Q: What does DFT-r2SCAN give for LaAuBi2 (P4/nmm)?
A: The crystallographic density D_x is 11.12 g/cm3, the signed distance to the hull of all other phases (positive above) is 63 meV atom⁻¹, the cohesive energy of the solid is 3.69 eV/atom and the DOS at E_F is 0.33 per eV per atom.

Q: What does DFT-r2SCAN give for Cs₃CuGe₄ (Pmmn, No. 59)?
A: The crystallographic density D_x is 4.38 g/cm3, the signed distance to the hull of all other phases (positive above) is -24 meV atom⁻¹ and the cohesive energy of the solid is 2.94 eV/atom.

Task: estimate the r²SCAN+rVV10 result for La₃CuBr₃ (Pm-3m, No. 221).
Answer: crystallographic density D_x 5.39 g/cm3, cohesive energy of the solid 4.39 eV/atom and DOS at E_F 0.956 per eV per atom

Q: What does r²SCAN+rVV10 give for Cu2TeI (P4mm)?
A: The crystallographic density D_x is 6.32 g/cm3, the signed distance to the hull of all other phases (positive above) is 19 meV atom⁻¹, the cohesive energy of the solid is 3.17 eV/atom and the DOS at E_F is 0.32 per eV per atom.

Task: estimate the DFT-r2SCAN result for NbWO4 (P21).
Answer: crystallographic density D_x 8.24 g/cm3, signed distance to the hull of all other phases (positive above) 52 meV atom⁻¹ and cohesive energy of the solid 6.72 eV/atom

Task: estimate the DFT-r2SCAN result for marcasite-type iron diselenide (Pnnm, No. 58).
Answer: crystallographic density D_x 7.19 g/cm3 and cohesive energy of the solid 3.54 eV/atom
When it is measured, the density is 7.134 g/cm³ (300 K).

Task: estimate the DFT-r2SCAN result for BIBO (BiB₃O₆) (I-42d, No. 122).
Answer: crystallographic density D_x 5.52 g/cm3, signed distance to the hull of all other phases (positive above) 64 meV atom⁻¹ and cohesive energy of the solid 6.03 eV/atom
When BiB3O6 (C2) is measured, the density is 4.896 g/cm³.

Task: estimate the DFT-r2SCAN result for CoSCl₈ (I2₁2₁2₁, No. 24).
Answer: crystallographic density D_x 2.42 g/cm3, signed distance to the hull of all other phases (positive above) 50 meV atom⁻¹ and cohesive energy of the solid 2.25 eV/atom

Task: estimate the DFT-r2SCAN result for Re₂AlSi (P4/mmm, No. 123).
Answer: crystallographic density D_x 13.06 g/cm3, signed distance to the hull of all other phases (positive above) 273 meV atom⁻¹, cohesive energy of the solid 5.96 eV/atom and DOS at E_F 0.64 per eV per atom

Q: What does DFT-r2SCAN give for YP2O6F (C2/m)?
A: The crystallographic density D_x is 3.26 g/cm3 and the cohesive energy of the solid is 5.79 eV/atom.

Task: estimate the r²SCAN+D4 result for WO₃N (I4mm, No. 107).
Answer: crystallographic density D_x 4.10 g/cm3

Q: What does r²SCAN+rVV10 give for Tl₂BaIn₂I₆ (I4/mmm, No. 139)?
A: The crystallographic density D_x is 5.85 g/cm3 and the cohesive energy of the solid is 2.88 eV/atom.

Q: What does DFT-r2SCAN give for ThGeS (P4/nmm, No. 129)?
A: The crystallographic density D_x is 8.24 g/cm3, the signed distance to the hull of all other phases (positive above) is 14 meV atom⁻¹, the cohesive energy of the solid is 5.83 eV/atom and the DOS at E_F is 0.25 per eV per atom.
In the lab, it shows a density of 8.46 g/cm³ (tetragonal, powder, X-ray density).

Q: What does rev-vdW-DF2 give for indium monochloride (InCl) (Cmcm, No. 63)?
A: The crystallographic density D_x is 4.27 g/cm3 and the signed distance to the hull of all other phases (positive above) is -22 meV atom⁻¹.
Measurements on InCl (Cmcm) find a density of 4.07 g/cm³ (α (red, orthorhombic)).

Q: What does DFT-r2SCAN give for BaH2TeO2F4 (Pmn21)?
A: The crystallographic density D_x is 4.56 g/cm3, the signed distance to the hull of all other phases (positive above) is 38 meV atom⁻¹ and the cohesive energy of the solid is 4.09 eV/atom.

Q: What does DFT-r2SCAN give for MgTaN₂ (P6₃/mmc, No. 194)?
A: The crystallographic density D_x is 9.37 g/cm3, the signed distance to the hull of all other phases (positive above) is 68 meV atom⁻¹, the cohesive energy of the solid is 6.11 eV/atom and the DOS at E_F is 0.22 per eV per atom.

Q: What does DFT-r2SCAN give for KNa2Ag3Sb2 (R-3m)?
A: The crystallographic density D_x is 4.97 g/cm3, the signed distance to the hull of all other phases (positive above) is -20 meV atom⁻¹ and the cohesive energy of the solid is 2.48 eV/atom.

Task: estimate the r²SCAN+D4 result for antimonyl bromide (SbOBr) (P2₁/m, No. 11).
Answer: crystallographic density D_x 4.84 g/cm3 and signed distance to the hull of all other phases (positive above) 22 meV atom⁻¹

Task: estimate the DFT-r2SCAN result for LiSn (P2/m, No. 10).
Answer: crystallographic density D_x 5.07 g/cm3, signed distance to the hull of all other phases (positive above) -19 meV atom⁻¹, cohesive energy of the solid 2.75 eV/atom and DOS at E_F 0.26 per eV per atom

Task: estimate the DFT-r2SCAN result for Ag₂Al₃ (P-3m1, No. 164).
Answer: crystallographic density D_x 5.59 g/cm3, signed distance to the hull of all other phases (positive above) 88 meV atom⁻¹, cohesive energy of the solid 3.25 eV/atom and DOS at E_F 0.26 per eV per atom

Task: estimate the DFT-r2SCAN result for Sm₄O₄S₃ (Amm2, No. 38).
Answer: crystallographic density D_x 6.34 g/cm3 and signed distance to the hull of all other phases (positive above) 17 meV atom⁻¹

Task: estimate the DFT-r2SCAN result for hexagonal lithium iodate.
Answer: crystallographic density D_x 4.52 g/cm3, signed distance to the hull of all other phases (positive above) -66 meV atom⁻¹ and cohesive energy of the solid 3.27 eV/atom
In experiments on LiIO3 (P63), the density is 4.502 g/cm³ (305 K).

Q: What does DFT-r2SCAN give for BaCaLaH₇ (P3m1, No. 156)?
A: The crystallographic density D_x is 3.73 g/cm3, the signed distance to the hull of all other phases (positive above) is 40 meV atom⁻¹ and the cohesive energy of the solid is 3.07 eV/atom.

Q: What does DFT-r2SCAN give for LuBi₂AuO₄ (P4/mmm, No. 123)?
A: The crystallographic density D_x is 10.78 g/cm3, the signed distance to the hull of all other phases (positive above) is 55 meV atom⁻¹ and the cohesive energy of the solid is 4.78 eV/atom.

Task: estimate the r²SCAN+rVV10 result for MgSn2F6 (Fm-3m).
Answer: crystallographic density D_x 5.44 g/cm3, signed distance to the hull of all other phases (positive above) 249 meV atom⁻¹ and cohesive energy of the solid 4.23 eV/atom

Q: What does DFT-r2SCAN give for RbKPdC₂ (P3m1, No. 156)?
A: The crystallographic density D_x is 3.36 g/cm3, the signed distance to the hull of all other phases (positive above) is 6 meV atom⁻¹ and the cohesive energy of the solid is 4.23 eV/atom.

Task: estimate the rev-vdW-DF2 result for TaI2ClF6 (Cc).
Answer: crystallographic density D_x 4.06 g/cm3 and signed distance to the hull of all other phases (positive above) 20 meV atom⁻¹

Task: estimate the DFT-r2SCAN result for AcThP₂ (R-3m, No. 166).
Answer: crystallographic density D_x 7.73 g/cm3, signed distance to the hull of all other phases (positive above) 3 meV atom⁻¹, cohesive energy of the solid 5.80 eV/atom and DOS at E_F 0.38 per eV per atom

Task: estimate the DFT-r2SCAN result for CsRb(OCN)₂ (Pma2, No. 28).
Answer: crystallographic density D_x 3.17 g/cm3 and cohesive energy of the solid 5.07 eV/atom

Task: estimate the DFT-r2SCAN result for GaSi2P (Pmm2).
Answer: crystallographic density D_x 3.22 g/cm3, signed distance to the hull of all other phases (positive above) 28 meV atom⁻¹ and cohesive energy of the solid 4.13 eV/atom

Task: estimate the DFT-r2SCAN result for Rb₅TaCu₂P₄ (Pc, No. 7).
Answer: crystallographic density D_x 3.72 g/cm3, signed distance to the hull of all other phases (positive above) 41 meV atom⁻¹ and cohesive energy of the solid 3.23 eV/atom

Task: estimate the DFT-r2SCAN result for Li2PdSi3 (P63/mmc).
Answer: crystallographic density D_x 3.91 g/cm3, signed distance to the hull of all other phases (positive above) -20 meV atom⁻¹, cohesive energy of the solid 3.93 eV/atom and DOS at E_F 0.11 per eV per atom